Relaxed structures from a DFT study of a Ga vacancy near the interface of pseudomorphic Al0.5Ga0.5N on GaN(0001)

They can include metastable forms and reference structures, such as a clean host or a free molecule. Learned potentials proposed many of the starting structures, and made any amorphous part.

A periodic cell (Al40Ga119N160, charge +1), relaxed in HSE06:
319
Lattice="12.7344 0 0 0 11.0283 0 0 0 25.6158" pbc="T T T"
N 0.001 1.84 0.733
N 3.181 1.838 0.688
N 6.368 1.84 0.732
N 9.548 1.838 0.687
N 1.589 4.595 0.687
N 4.777 4.597 0.732
N 7.956 4.595 0.688
N 11.144 4.597 0.733
N 3.185 7.354 0.731
N 6.364 7.352 0.688
N 9.552 7.354 0.732
N 12.732 7.352 0.687
N 1.593 10.111 0.733
N 4.773 10.109 0.687
N 7.96 10.111 0.731
N 11.14 10.109 0.688
Ga 4.77 0.917 1.343
Ga 11.136 0.917 1.343
Ga 3.178 3.674 1.343
Ga 9.545 3.674 1.343
Ga 1.586 6.431 1.343
Ga 7.953 6.431 1.343
Ga 6.362 9.188 1.342
Ga 12.728 9.188 1.343
Ga 1.596 0.923 1.357
Ga 7.963 0.923 1.355
Ga 0.004 3.68 1.356
Ga 6.372 3.68 1.356
Ga 4.78 6.437 1.356
Ga 11.147 6.437 1.356
Ga 3.188 9.194 1.356
Ga 9.555 9.194 1.356
N 1.593 0.92 3.309
N 4.772 0.918 3.3
N 7.96 0.921 3.308
N 11.14 0.918 3.3
N 0.001 3.678 3.309
N 3.18 3.676 3.301
N 6.368 3.678 3.308
N 9.548 3.676 3.3
N 1.589 6.433 3.301
N 4.776 6.435 3.309
N 7.956 6.433 3.3
N 11.143 6.435 3.309
N 3.184 9.192 3.309
N 6.364 9.19 3.3
N 9.552 9.192 3.308
N 12.732 9.19 3.3
Ga 3.184 1.839 3.938
Ga 6.365 1.838 3.934
Ga 9.55 1.839 3.938
Ga 12.732 1.838 3.935
Ga 1.592 4.596 3.938
Ga 4.773 4.595 3.935
Ga 7.959 4.596 3.937
Ga 11.141 4.595 3.935
Ga 0 7.353 3.938
Ga 3.182 7.352 3.935
Ga 6.367 7.353 3.938
Ga 9.549 7.352 3.935
Ga 1.59 10.109 3.935
Ga 4.775 10.11 3.938
Ga 7.957 10.109 3.934
Ga 11.143 10.11 3.938
N 3.183 1.839 5.895
N 6.366 1.838 5.893
N 9.55 1.838 5.894
N 12.733 1.838 5.893
N 1.591 4.596 5.896
N 4.774 4.595 5.894
N 7.958 4.596 5.894
N 11.141 4.595 5.894
N -0.001 7.353 5.896
N 3.182 7.352 5.895
N 6.366 7.353 5.895
N 9.549 7.352 5.894
N 1.59 10.109 5.894
N 4.774 10.11 5.895
N 7.957 10.109 5.893
N 11.142 10.109 5.895
Ga 1.59 0.919 6.522
Ga 4.775 0.919 6.523
Ga 7.957 0.919 6.524
Ga 11.141 0.919 6.523
Ga 3.183 3.676 6.524
Ga 6.366 3.676 6.523
Ga 9.549 3.676 6.523
Ga 12.733 3.676 6.523
Ga 1.591 6.434 6.525
Ga 4.774 6.434 6.524
Ga 7.958 6.433 6.523
Ga 11.141 6.434 6.523
Ga 3.182 9.19 6.524
Ga 6.367 9.191 6.524
Ga 9.548 9.19 6.523
Ga 12.733 9.191 6.524
N 1.59 0.919 8.483
N 4.775 0.919 8.482
N 7.957 0.918 8.485
N 11.14 0.919 8.482
N 3.182 3.676 8.485
N 6.366 3.675 8.484
N 9.548 3.675 8.481
N 12.733 3.676 8.486
N 1.59 6.433 8.487
N 4.774 6.434 8.486
N 7.957 6.432 8.482
N 11.14 6.434 8.486
N 3.183 9.19 8.486
N 6.367 9.19 8.483
N 9.548 9.19 8.484
N 12.732 9.19 8.485
Ga 3.184 1.837 9.107
Ga 6.365 1.837 9.113
Ga 9.549 1.838 9.11
Ga 12.731 1.835 9.11
Ga 1.591 4.595 9.109
Ga 4.775 4.594 9.109
Ga 7.958 4.595 9.11
Ga 11.137 4.593 9.108
Ga 3.182 7.352 9.112
Ga 6.368 7.354 9.109
Ga 9.546 7.353 9.11
Ga 12.733 7.353 9.109
Ga 1.59 10.11 9.109
Ga 4.777 10.11 9.109
Ga 7.956 10.109 9.114
Ga 11.139 10.11 9.108
N 3.185 1.836 11.068
N 6.364 1.836 11.077
N 9.55 1.838 11.071
N 12.729 1.833 11.074
N 1.592 4.595 11.077
N 4.775 4.592 11.072
N 7.96 4.596 11.071
N 11.134 4.591 11.07
N 0 7.353 11.077
N 3.18 7.351 11.082
N 6.369 7.354 11.07
N 9.544 7.352 11.074
N 1.589 10.111 11.073
N 4.779 10.111 11.07
N 7.955 10.107 11.078
N 11.14 10.111 11.069
Ga 1.592 0.922 11.696
Ga 4.774 0.918 11.707
Ga 7.959 0.918 11.698
Ga 11.136 0.917 11.706
Ga 3.188 3.67 11.695
Ga 6.37 3.675 11.696
Ga 9.544 3.672 11.707
Ga 12.726 3.672 11.684
Ga 1.589 6.432 11.695
Ga 4.782 6.431 11.689
Ga 7.955 6.43 11.706
Ga 11.134 6.43 11.684
Ga 3.185 9.198 11.689
Ga 6.364 9.189 11.708
Ga 9.549 9.191 11.697
Ga 12.729 9.198 11.696
N 0.02 3.691 13.642
N 4.808 6.447 13.648
N 11.166 6.444 13.643
N 3.211 9.214 13.649
N 1.621 0.941 13.658
N 4.745 0.903 13.679
N 7.988 0.934 13.657
N 11.109 0.9 13.679
N 3.161 3.657 13.666
N 6.398 3.692 13.657
N 9.518 3.657 13.681
N 1.561 6.415 13.703
N 7.927 6.413 13.679
N 6.335 9.171 13.682
N 9.581 9.205 13.658
N 12.705 9.181 13.668
Al 1.59 4.584 14.197
Ga 3.186 7.355 14.23
Al 12.724 7.356 14.199
Al 3.185 1.838 14.253
Ga 6.37 1.838 14.268
Al 9.546 1.835 14.256
Ga 12.73 1.838 14.265
Ga 4.781 4.595 14.262
Al 7.957 4.593 14.255
Ga 11.139 4.594 14.263
Al 6.368 7.351 14.253
Ga 9.549 7.351 14.265
Ga 1.593 10.115 14.263
Al 4.776 10.111 14.253
Ga 7.96 10.109 14.271
Al 11.139 10.109 14.253
N 1.556 4.328 16.082
N 12.489 7.455 16.086
N 0.016 1.844 16.232
N 3.158 1.816 16.157
N 9.514 1.818 16.157
N 6.401 1.856 16.232
N 4.813 4.608 16.232
N 7.926 4.576 16.158
N 11.161 4.607 16.234
N 6.352 7.336 16.155
N 9.568 7.367 16.231
N 3.443 7.504 16.159
N 1.62 10.139 16.233
N 4.756 10.107 16.156
N 7.989 10.125 16.234
N 11.105 10.094 16.156
Al 1.594 0.937 16.8
Ga 4.782 0.924 16.806
Al 7.963 0.918 16.799
Ga 11.117 0.912 16.805
Al 12.679 3.645 16.824
Ga 3.224 3.654 16.826
Al 6.384 3.672 16.8
Ga 9.527 3.661 16.805
Al 4.846 6.406 16.821
Ga 7.952 6.422 16.806
Al 11.089 6.403 16.825
Ga 6.365 9.187 16.805
Al 9.552 9.191 16.799
Ga 12.731 9.239 16.826
Al 3.195 9.27 16.821
N 1.625 0.942 18.695
N 7.992 0.939 18.694
N 0.025 3.693 18.701
N 6.401 3.697 18.695
N 4.818 6.448 18.701
N 11.168 6.449 18.702
N 3.217 9.224 18.701
N 9.584 9.209 18.694
N 4.747 0.903 18.763
N 11.106 0.903 18.763
N 3.159 3.654 18.768
N 9.518 3.658 18.764
N 7.927 6.413 18.764
N 6.335 9.171 18.764
N 12.7 9.185 18.769
N 1.563 6.421 18.987
Ga 0.002 1.832 19.346
Al 3.182 1.826 19.343
Ga 6.38 1.844 19.342
Al 9.54 1.836 19.34
Al 7.952 4.591 19.341
Ga 3.237 7.385 19.345
Al 6.371 7.353 19.344
Ga 9.546 7.362 19.347
Al 4.78 10.115 19.343
Ga 7.967 10.117 19.34
Al 11.125 10.114 19.343
Al 1.586 4.536 19.352
Ga 4.792 4.596 19.355
Ga 11.142 4.597 19.356
Al 12.678 7.381 19.353
Ga 1.599 10.123 19.355
N 3.149 1.819 21.23
N 9.515 1.819 21.229
N 1.556 4.57 21.235
N 7.923 4.576 21.23
N 6.333 7.333 21.23
N 12.693 7.338 21.236
N 4.741 10.091 21.23
N 11.106 10.091 21.23
N 0.029 1.856 21.299
N 6.398 1.857 21.298
N 4.806 4.613 21.304
N 11.171 4.613 21.305
N 3.219 7.375 21.301
N 9.579 7.371 21.3
N 1.621 10.13 21.304
N 7.989 10.128 21.297
Al 1.597 0.926 21.879
Ga 4.767 0.915 21.876
Al 7.964 0.923 21.874
Ga 11.128 0.915 21.877
Al -0.001 3.677 21.881
Ga 3.179 3.667 21.881
Al 6.375 3.679 21.878
Ga 9.536 3.669 21.878
Ga 1.582 6.43 21.874
Al 4.786 6.437 21.88
Ga 7.948 6.427 21.877
Al 11.141 6.435 21.882
Al 3.191 9.201 21.88
Ga 6.358 9.186 21.875
Al 9.554 9.195 21.876
Ga 12.722 9.194 21.882
N 1.626 0.941 23.768
N 4.741 0.901 23.828
N 7.993 0.94 23.765
N 11.108 0.901 23.828
N 0.034 3.697 23.768
N 3.15 3.658 23.83
N 6.402 3.697 23.767
N 9.516 3.657 23.829
N 1.558 6.415 23.825
N 7.925 6.415 23.829
N 4.81 6.455 23.767
N 11.177 6.455 23.768
N 3.218 9.212 23.767
N 6.333 9.172 23.828
N 9.585 9.212 23.766
N 12.7 9.173 23.83
Ga 0.004 1.842 24.402
Al 3.18 1.836 24.41
Ga 6.373 1.842 24.4
Al 9.546 1.837 24.409
Al 1.587 4.594 24.409
Ga 4.782 4.599 24.402
Al 7.954 4.594 24.41
Ga 11.146 4.599 24.402
Ga 3.189 7.357 24.401
Al 6.364 7.352 24.409
Ga 9.555 7.357 24.402
Al 12.73 7.351 24.409
Ga 1.597 10.115 24.402
Al 4.772 10.109 24.409
Ga 7.964 10.114 24.4
Al 11.137 10.109 24.41

A periodic cell (Al40Ga119N160, charge +1, net moment 4 μB), relaxed in HSE06:
319
Lattice="12.7344 0 0 0 11.0283 0 0 0 25.6158" pbc="T T T"
N 0.001 1.84 0.733
N 3.181 1.838 0.688
N 6.368 1.84 0.731
N 9.548 1.838 0.687
N 1.589 4.596 0.687
N 4.777 4.598 0.732
N 7.956 4.595 0.688
N 11.144 4.597 0.733
N 3.184 7.354 0.731
N 6.364 7.352 0.687
N 9.552 7.354 0.732
N 12.732 7.352 0.687
N 1.593 10.112 0.732
N 4.773 10.109 0.687
N 7.96 10.111 0.731
N 11.14 10.109 0.688
Ga 4.77 0.917 1.342
Ga 11.136 0.917 1.343
Ga 3.178 3.675 1.342
Ga 9.545 3.674 1.342
Ga 1.586 6.431 1.343
Ga 7.953 6.431 1.342
Ga 6.361 9.188 1.342
Ga 12.728 9.188 1.342
Ga 1.596 0.923 1.356
Ga 7.963 0.923 1.355
Ga 0.004 3.68 1.356
Ga 6.372 3.68 1.355
Ga 4.78 6.437 1.355
Ga 11.147 6.437 1.356
Ga 3.188 9.194 1.356
Ga 9.555 9.194 1.356
N 1.593 0.921 3.309
N 4.772 0.919 3.3
N 7.96 0.921 3.307
N 11.14 0.919 3.3
N 0.001 3.678 3.308
N 3.18 3.676 3.3
N 6.368 3.678 3.308
N 9.548 3.676 3.3
N 1.589 6.433 3.3
N 4.776 6.435 3.308
N 7.956 6.433 3.3
N 11.143 6.435 3.308
N 3.184 9.192 3.308
N 6.364 9.19 3.3
N 9.551 9.192 3.308
N 12.732 9.19 3.3
Ga 3.184 1.84 3.938
Ga 6.365 1.838 3.934
Ga 9.55 1.839 3.937
Ga 12.732 1.839 3.934
Ga 1.592 4.597 3.938
Ga 4.773 4.596 3.935
Ga 7.959 4.597 3.937
Ga 11.14 4.596 3.935
Ga 0 7.354 3.938
Ga 3.182 7.353 3.935
Ga 6.367 7.354 3.938
Ga 9.549 7.353 3.934
Ga 1.59 10.109 3.935
Ga 4.775 10.111 3.938
Ga 7.957 10.11 3.934
Ga 11.142 10.111 3.938
N 3.183 1.839 5.895
N 6.366 1.838 5.893
N 9.549 1.839 5.894
N 12.732 1.839 5.893
N 1.591 4.596 5.896
N 4.774 4.596 5.894
N 7.958 4.596 5.894
N 11.141 4.596 5.894
N -0.001 7.353 5.896
N 3.182 7.353 5.894
N 6.366 7.353 5.895
N 9.549 7.353 5.893
N 1.59 10.109 5.894
N 4.774 10.11 5.895
N 7.957 10.11 5.893
N 11.142 10.11 5.895
Ga 1.59 0.92 6.521
Ga 4.775 0.92 6.523
Ga 7.957 0.919 6.524
Ga 11.141 0.92 6.523
Ga 3.183 3.677 6.524
Ga 6.366 3.676 6.522
Ga 9.549 3.676 6.522
Ga 12.733 3.677 6.523
Ga 1.591 6.434 6.525
Ga 4.774 6.434 6.523
Ga 7.958 6.434 6.523
Ga 11.14 6.434 6.523
Ga 3.182 9.191 6.524
Ga 6.367 9.191 6.523
Ga 9.548 9.191 6.522
Ga 12.733 9.191 6.524
N 1.59 0.92 8.483
N 4.775 0.92 8.482
N 7.957 0.919 8.485
N 11.14 0.92 8.482
N 3.182 3.677 8.485
N 6.366 3.676 8.484
N 9.548 3.676 8.481
N 12.733 3.676 8.486
N 1.59 6.434 8.487
N 4.773 6.434 8.486
N 7.957 6.433 8.482
N 11.14 6.434 8.486
N 3.182 9.191 8.486
N 6.366 9.191 8.482
N 9.548 9.191 8.484
N 12.732 9.191 8.485
Ga 3.184 1.837 9.107
Ga 6.365 1.838 9.113
Ga 9.549 1.839 9.11
Ga 12.731 1.836 9.11
Ga 1.591 4.596 9.109
Ga 4.775 4.595 9.108
Ga 7.958 4.596 9.109
Ga 11.137 4.594 9.107
Ga 3.182 7.353 9.112
Ga 6.368 7.354 9.108
Ga 9.546 7.353 9.11
Ga 12.733 7.354 9.11
Ga 1.59 10.111 9.109
Ga 4.777 10.111 9.109
Ga 7.956 10.11 9.114
Ga 11.139 10.111 9.107
N 3.185 1.837 11.068
N 6.364 1.837 11.077
N 9.55 1.84 11.071
N 12.729 1.834 11.074
N 1.592 4.597 11.078
N 4.775 4.593 11.072
N 7.96 4.597 11.071
N 11.134 4.592 11.07
N 0 7.354 11.078
N 3.18 7.352 11.082
N 6.369 7.355 11.069
N 9.544 7.353 11.073
N 1.589 10.113 11.072
N 4.779 10.112 11.07
N 7.955 10.108 11.078
N 11.139 10.112 11.068
Ga 1.592 0.923 11.696
Ga 4.774 0.919 11.707
Ga 7.959 0.919 11.698
Ga 11.136 0.918 11.706
Ga 3.188 3.671 11.695
Ga 6.37 3.676 11.696
Ga 9.544 3.674 11.707
Ga 12.726 3.673 11.684
Ga 1.589 6.433 11.696
Ga 4.782 6.432 11.688
Ga 7.954 6.431 11.706
Ga 11.134 6.431 11.684
Ga 3.185 9.2 11.689
Ga 6.364 9.19 11.708
Ga 9.549 9.192 11.697
Ga 12.729 9.199 11.695
N 0.02 3.692 13.641
N 4.808 6.447 13.647
N 11.165 6.445 13.641
N 3.211 9.216 13.648
N 1.621 0.943 13.659
N 4.745 0.904 13.679
N 7.988 0.935 13.657
N 11.109 0.902 13.679
N 3.161 3.658 13.666
N 6.398 3.694 13.657
N 9.518 3.658 13.681
N 1.56 6.417 13.706
N 7.927 6.414 13.678
N 6.335 9.172 13.682
N 9.581 9.206 13.658
N 12.705 9.183 13.666
Al 1.59 4.583 14.197
Ga 3.188 7.357 14.229
Al 12.722 7.359 14.197
Al 3.185 1.839 14.253
Ga 6.371 1.839 14.268
Al 9.546 1.837 14.256
Ga 12.73 1.839 14.265
Ga 4.781 4.596 14.262
Al 7.957 4.595 14.255
Ga 11.14 4.595 14.263
Al 6.368 7.352 14.253
Ga 9.548 7.352 14.265
Ga 1.593 10.117 14.263
Al 4.776 10.113 14.253
Ga 7.96 10.11 14.271
Al 11.139 10.11 14.253
N 1.557 4.321 16.081
N 12.481 7.462 16.081
N 0.015 1.844 16.232
N 3.159 1.816 16.158
N 9.514 1.819 16.157
N 6.402 1.858 16.232
N 4.813 4.609 16.233
N 7.926 4.577 16.157
N 11.162 4.608 16.234
N 6.352 7.337 16.155
N 9.567 7.368 16.231
N 3.45 7.51 16.156
N 1.621 10.14 16.233
N 4.757 10.109 16.156
N 7.989 10.126 16.234
N 11.104 10.096 16.156
Al 1.594 0.938 16.8
Ga 4.783 0.925 16.806
Al 7.964 0.919 16.799
Ga 11.117 0.913 16.805
Al 12.679 3.645 16.825
Ga 3.224 3.654 16.827
Al 6.384 3.673 16.8
Ga 9.527 3.662 16.805
Al 4.847 6.407 16.821
Ga 7.952 6.423 16.806
Al 11.089 6.405 16.825
Ga 6.365 9.188 16.804
Al 9.552 9.192 16.799
Ga 12.73 9.241 16.826
Al 3.197 9.272 16.82
N 1.625 0.942 18.695
N 7.992 0.94 18.694
N 0.025 3.693 18.701
N 6.401 3.697 18.695
N 4.818 6.448 18.7
N 11.169 6.449 18.702
N 3.217 9.224 18.7
N 9.585 9.209 18.694
N 4.747 0.903 18.764
N 11.106 0.903 18.764
N 3.16 3.654 18.769
N 9.518 3.659 18.764
N 7.927 6.414 18.764
N 6.335 9.171 18.763
N 12.701 9.184 18.769
N 1.563 6.418 18.996
Ga 0.002 1.832 19.347
Al 3.183 1.826 19.343
Ga 6.38 1.845 19.342
Al 9.54 1.836 19.34
Al 7.953 4.591 19.341
Ga 3.237 7.385 19.345
Al 6.371 7.353 19.344
Ga 9.547 7.363 19.347
Al 4.78 10.115 19.343
Ga 7.967 10.117 19.339
Al 11.125 10.114 19.343
Al 1.587 4.535 19.355
Ga 4.792 4.596 19.355
Ga 11.143 4.597 19.356
Al 12.678 7.381 19.355
Ga 1.599 10.123 19.354
N 3.149 1.818 21.23
N 9.515 1.819 21.229
N 1.557 4.568 21.238
N 7.923 4.576 21.229
N 6.333 7.333 21.23
N 12.692 7.338 21.238
N 4.742 10.091 21.229
N 11.106 10.091 21.23
N 0.029 1.856 21.3
N 6.398 1.857 21.298
N 4.807 4.613 21.304
N 11.171 4.613 21.304
N 3.22 7.375 21.301
N 9.58 7.371 21.3
N 1.622 10.13 21.303
N 7.989 10.128 21.296
Al 1.597 0.926 21.879
Ga 4.768 0.915 21.876
Al 7.964 0.923 21.874
Ga 11.128 0.915 21.877
Ga 3.18 3.667 21.882
Al 6.375 3.679 21.878
Ga 9.536 3.669 21.877
Al 12.733 3.676 21.882
Ga 1.582 6.429 21.874
Al 4.787 6.436 21.88
Ga 7.948 6.427 21.877
Al 11.141 6.435 21.882
Al 3.191 9.201 21.879
Ga 6.359 9.186 21.875
Al 9.554 9.195 21.876
Ga 12.722 9.194 21.882
N 1.626 0.941 23.767
N 4.741 0.901 23.828
N 7.994 0.94 23.765
N 11.108 0.901 23.828
N 0.034 3.697 23.769
N 3.15 3.657 23.83
N 6.402 3.697 23.767
N 9.516 3.657 23.829
N 1.558 6.415 23.824
N 7.925 6.415 23.828
N 4.81 6.455 23.767
N 11.176 6.455 23.768
N 3.218 9.212 23.767
N 6.333 9.172 23.827
N 9.585 9.212 23.765
N 12.7 9.173 23.83
Ga 0.004 1.841 24.402
Al 3.18 1.836 24.41
Ga 6.373 1.842 24.4
Al 9.546 1.837 24.408
Al 1.587 4.594 24.409
Ga 4.782 4.599 24.402
Al 7.954 4.594 24.409
Ga 11.146 4.599 24.402
Ga 3.189 7.357 24.401
Al 6.364 7.352 24.409
Ga 9.555 7.358 24.401
Al 12.73 7.351 24.409
Ga 1.597 10.115 24.402
Al 4.772 10.109 24.408
Ga 7.964 10.114 24.399
Al 11.137 10.109 24.41

A periodic cell (Al40Ga119N160, net moment 3 μB), relaxed in HSE06:
319
Lattice="12.7344 0 0 0 11.0283 0 0 0 25.6158" pbc="T T T"
N 0.001 1.84 0.728
N 3.181 1.838 0.684
N 6.369 1.84 0.729
N 9.548 1.838 0.685
N 1.589 4.596 0.68
N 4.777 4.597 0.728
N 7.956 4.595 0.685
N 11.144 4.597 0.728
N 3.184 7.354 0.725
N 6.364 7.352 0.684
N 9.552 7.354 0.728
N 12.732 7.352 0.68
N 1.593 10.111 0.727
N 4.773 10.109 0.683
N 7.96 10.111 0.729
N 11.14 10.109 0.684
Ga 1.596 0.923 1.349
Ga 4.769 0.917 1.336
Ga 11.137 0.917 1.336
Ga 0.005 3.681 1.348
Ga 3.177 3.675 1.335
Ga 6.371 3.68 1.35
Ga 9.545 3.674 1.337
Ga 1.586 6.431 1.334
Ga 4.779 6.437 1.348
Ga 7.953 6.431 1.336
Ga 11.148 6.437 1.348
Ga 3.188 9.193 1.348
Ga 6.361 9.188 1.336
Ga 12.729 9.188 1.335
Ga 7.963 0.923 1.351
Ga 9.555 9.194 1.35
N 1.593 0.921 3.304
N 4.773 0.919 3.297
N 7.96 0.921 3.305
N 11.14 0.919 3.297
N 0.001 3.678 3.304
N 3.181 3.676 3.296
N 6.368 3.678 3.305
N 9.548 3.676 3.297
N 1.589 6.433 3.295
N 4.776 6.435 3.304
N 7.956 6.433 3.297
N 11.144 6.435 3.304
N 3.185 9.192 3.304
N 6.364 9.19 3.297
N 9.552 9.192 3.305
N 12.732 9.19 3.296
Ga 3.184 1.84 3.935
Ga 6.365 1.838 3.932
Ga 9.551 1.839 3.936
Ga 12.733 1.839 3.931
Ga 1.592 4.597 3.934
Ga 4.773 4.596 3.931
Ga 7.959 4.597 3.935
Ga 11.141 4.596 3.931
Ga 0 7.354 3.935
Ga 3.182 7.353 3.931
Ga 6.367 7.354 3.935
Ga 9.549 7.353 3.932
Ga 1.59 10.109 3.931
Ga 4.775 10.111 3.935
Ga 7.957 10.11 3.932
Ga 11.143 10.111 3.935
N 3.183 1.839 5.892
N 6.366 1.839 5.891
N 9.55 1.839 5.893
N 12.733 1.839 5.89
N 1.591 4.596 5.892
N 4.774 4.596 5.891
N 7.959 4.596 5.893
N 11.141 4.596 5.891
N 0 7.353 5.892
N 3.183 7.353 5.891
N 6.367 7.353 5.893
N 9.55 7.353 5.891
N 1.591 10.11 5.891
N 4.775 10.11 5.893
N 7.958 10.11 5.891
N 11.142 10.11 5.893
Ga 1.591 0.92 6.524
Ga 4.775 0.92 6.525
Ga 7.958 0.919 6.526
Ga 11.142 0.92 6.525
Ga -0.001 3.677 6.524
Ga 3.183 3.677 6.524
Ga 6.366 3.676 6.524
Ga 9.55 3.677 6.525
Ga 1.591 6.434 6.524
Ga 4.774 6.434 6.524
Ga 7.958 6.434 6.525
Ga 11.141 6.434 6.524
Ga -0.001 9.191 6.525
Ga 3.183 9.191 6.524
Ga 6.367 9.191 6.525
Ga 9.549 9.191 6.525
N 1.59 0.92 8.483
N 4.775 0.92 8.482
N 7.958 0.919 8.486
N 11.141 0.92 8.482
N 3.183 3.677 8.482
N 6.367 3.676 8.484
N 9.549 3.676 8.482
N 12.733 3.676 8.484
N 1.591 6.434 8.482
N 4.774 6.434 8.484
N 7.958 6.434 8.482
N 11.141 6.434 8.484
N -0.001 9.192 8.482
N 3.183 9.191 8.484
N 6.367 9.191 8.483
N 9.549 9.191 8.485
Ga 3.184 1.839 9.114
Ga 6.365 1.838 9.119
Ga 9.551 1.839 9.116
Ga 12.732 1.838 9.117
Ga 1.592 4.596 9.114
Ga 4.774 4.595 9.115
Ga 7.959 4.596 9.116
Ga 11.139 4.595 9.115
Ga 0 7.354 9.114
Ga 3.182 7.353 9.116
Ga 6.368 7.354 9.115
Ga 9.548 7.353 9.117
Ga 1.59 10.111 9.116
Ga 4.776 10.111 9.115
Ga 7.957 10.109 9.12
Ga 11.142 10.111 9.115
N 3.185 1.839 11.071
N 6.364 1.837 11.079
N 9.552 1.839 11.074
N 12.73 1.836 11.077
N 1.593 4.597 11.072
N 4.774 4.594 11.074
N 7.96 4.597 11.073
N 11.137 4.593 11.073
N 0.001 7.355 11.072
N 3.181 7.353 11.077
N 6.37 7.355 11.072
N 9.546 7.352 11.077
N 1.589 10.112 11.075
N 4.778 10.112 11.072
N 7.956 10.107 11.08
N 11.142 10.112 11.072
Ga 1.592 0.923 11.706
Ga 4.772 0.919 11.716
Ga 7.96 0.92 11.706
Ga 11.139 0.918 11.717
Ga 3.183 3.675 11.71
Ga 6.369 3.677 11.705
Ga 9.547 3.675 11.716
Ga 12.732 3.677 11.699
Ga 1.59 6.434 11.709
Ga 4.778 6.434 11.701
Ga 7.956 6.432 11.716
Ga 11.141 6.433 11.699
Ga 3.184 9.195 11.701
Ga 6.364 9.189 11.717
Ga 9.552 9.191 11.707
Ga 12.732 9.193 11.711
N 1.621 0.944 13.662
N 4.744 0.904 13.684
N 7.989 0.935 13.661
N 11.112 0.902 13.684
N 0.025 3.697 13.65
N 3.157 3.663 13.674
N 6.398 3.693 13.66
N 9.519 3.657 13.684
N 1.564 6.419 13.685
N 4.806 6.449 13.652
N 7.929 6.415 13.684
N 11.172 6.447 13.651
N 3.21 9.213 13.653
N 6.335 9.172 13.686
N 9.583 9.206 13.663
N 12.708 9.178 13.675
Al 1.59 4.602 14.245
Al 0.004 7.351 14.247
Ga -0.001 1.846 14.28
Al 3.182 1.845 14.267
Ga 6.369 1.839 14.277
Al 9.548 1.836 14.265
Ga 4.778 4.598 14.275
Al 7.957 4.594 14.264
Ga 11.144 4.597 14.277
Al 6.364 7.35 14.265
Ga 3.177 7.351 14.267
Ga 9.556 7.35 14.28
Ga 1.594 10.116 14.276
Al 4.771 10.11 14.265
Ga 7.962 10.108 14.28
Al 11.144 10.107 14.267
N 1.555 4.384 16.111
N 12.535 7.429 16.112
N 3.159 1.82 16.165
N 9.513 1.818 16.163
N 0.014 1.85 16.241
N 6.401 1.856 16.238
N 4.815 4.607 16.237
N 7.926 4.575 16.163
N 11.158 4.606 16.239
N 6.349 7.332 16.163
N 9.57 7.363 16.24
N 3.408 7.485 16.178
N 1.619 10.143 16.238
N 4.751 10.107 16.163
N 7.988 10.123 16.24
N 11.107 10.096 16.165
Al 1.594 0.939 16.803
Ga 4.774 0.923 16.809
Al 7.964 0.918 16.803
Ga 11.124 0.912 16.809
Ga 3.197 3.677 16.824
Al 6.379 3.674 16.804
Ga 9.532 3.665 16.809
Al 12.705 3.672 16.823
Al 4.816 6.413 16.82
Ga 7.953 6.423 16.81
Al 11.126 6.414 16.823
Ga 0.004 9.206 16.823
Al 3.185 9.242 16.819
Ga 6.357 9.183 16.806
Al 9.558 9.189 16.802
N 1.624 0.943 18.7
N 7.992 0.938 18.698
N 0.022 3.69 18.707
N 6.402 3.695 18.699
N 4.819 6.447 18.704
N 11.165 6.448 18.707
N 3.217 9.225 18.703
N 9.583 9.209 18.699
N 4.747 0.903 18.769
N 11.105 0.902 18.769
N 3.16 3.652 18.773
N 9.516 3.657 18.77
N 7.926 6.413 18.77
N 6.335 9.171 18.767
N 12.7 9.185 18.772
N 1.561 6.417 18.93
Ga 0.003 1.838 19.342
Al 3.18 1.831 19.339
Ga 6.377 1.844 19.34
Al 9.541 1.835 19.339
Al 1.586 4.569 19.323
Ga 4.786 4.598 19.347
Al 7.952 4.591 19.34
Ga 11.145 4.598 19.348
Ga 3.205 7.367 19.314
Al 6.365 7.35 19.341
Ga 9.552 7.358 19.342
Al 12.708 7.363 19.322
Ga 1.598 10.12 19.345
Al 4.774 10.111 19.34
Ga 7.966 10.114 19.337
Al 11.13 10.11 19.339
N 3.149 1.816 21.231
N 9.514 1.819 21.231
N 1.556 4.566 21.227
N 7.923 4.575 21.232
N 6.334 7.333 21.231
N 12.691 7.338 21.226
N 4.742 10.091 21.231
N 11.104 10.091 21.231
N 0.028 1.854 21.301
N 6.398 1.857 21.301
N 4.806 4.612 21.303
N 11.17 4.612 21.305
N 3.22 7.375 21.293
N 9.578 7.371 21.302
N 1.621 10.129 21.302
N 7.989 10.128 21.299
Ga 1.581 6.429 21.847
Al 1.596 0.923 21.872
Ga 4.766 0.914 21.869
Al 7.963 0.922 21.87
Ga 11.13 0.914 21.87
Al 0.003 3.678 21.869
Ga 3.173 3.67 21.868
Al 6.373 3.679 21.872
Ga 9.538 3.67 21.871
Al 4.78 6.438 21.867
Ga 7.948 6.427 21.87
Al 11.145 6.437 21.869
Al 3.19 9.194 21.867
Ga 6.357 9.185 21.869
Al 9.554 9.194 21.87
Ga 12.722 9.187 21.867
N 1.626 0.941 23.765
N 4.741 0.9 23.827
N 7.993 0.94 23.765
N 11.107 0.9 23.827
N 0.034 3.697 23.764
N 3.15 3.657 23.826
N 6.402 3.697 23.766
N 9.515 3.657 23.828
N 1.557 6.415 23.814
N 7.924 6.414 23.828
N 4.81 6.455 23.762
N 11.176 6.454 23.764
N 3.218 9.212 23.762
N 6.333 9.171 23.826
N 9.585 9.211 23.765
N 12.7 9.172 23.825
Ga 0.005 1.842 24.393
Al 3.179 1.837 24.401
Ga 6.372 1.842 24.393
Al 9.546 1.836 24.402
Al 1.588 4.596 24.396
Ga 4.78 4.6 24.392
Al 7.955 4.594 24.403
Ga 11.147 4.599 24.392
Ga 3.186 7.355 24.387
Al 6.362 7.351 24.401
Ga 9.556 7.356 24.393
Al 12.732 7.35 24.396
Ga 1.597 10.113 24.391
Al 4.771 10.108 24.401
Ga 7.964 10.113 24.393
Al 11.138 10.108 24.401
